Calculated properties

DFT (r2SCAN) run on Pd18W2MgLi3 in I4mm, No. 107 finished: electronic density of states near the Fermi level (within about 0.4 eV) = 0.744 states/eV per atom
DFT (r2SCAN) run on H4MnO2Cl2 in C2/m, No. 12, +1.5% [001] uniaxial strain (remark: not the ground state; doubtful) finished: electron effective mass = 2.11 m_e
rVV10 run on CH6N3O4Re in P-1, No. 2 finished: median of the optical transition energies = 7.307 eV
DFT (r2SCAN) run on Ni4ZrHf2Si4 in Immm, No. 71 finished: electronic density of states near the Fermi level (within about 0.4 eV) = 0.343 states/eV per atom
rVV10 run on C10H10AuN2Se8 in P-1, No. 2 finished: bulk modulus B = 15 GPa
SevenNet-0 (machine-learned potential) run on In4Cu2Co in R-3m, No. 166 finished: ΔH_f = 0.19 eV atom⁻¹
PBE0 run on HfS2Br2 in C2/m, No. 12 finished: calculated VBM–CBM gap = 3.32 eV
optPBE-vdW run on Co2CaP2 in I4/mmm, No. 139 finished: volume per atom = 14.4 Å3/atom
DFT (PBEsol) run on AlRh3Gd2 in R-3m, No. 166 finished: calculated VBM–CBM gap = 0.00 eV
DFT (r2SCAN) run on Al7P2NSb4 in R3m, No. 160 finished: ΔH_f = -0.26 eV atom⁻¹
hybrid DFT (HSE06) run on ZnNi in Pm-3m, No. 221, with the lattice vectors of NiNb finished: electronic density of states near the Fermi level (within about 0.2 eV) = 0.293 states/eV per atom, spin polarization P close to the Fermi level = -7.54 %, maximum local spin moment = 0.629 μ_B
DFT (PBEsol) run on NaBa2Fe2N3 in C2/c (remark: doubtful: the gap is so narrow that the bands may be crossed or inverted) finished: calculated VBM–CBM gap = 0.10 eV